Calculated properties

Compound & Symmetry & Functional & Remark & Result \\
\hline
SnB2O3Cl2 & P31m & r2SCAN+rVV10 & without LO-TO splitting & highest-frequency Γ mode without LO–TO splitting 960 1/cm \\
Hf3Ni2IrCu3Al3 & Imm2 & r2SCAN meta-GGA & - & enthalpy of formation -0.57 eV per atom \\